r2SCAN+SOC run on BeSiSb2 (I-42d) finished: ΔEf = 0.03 eV per atom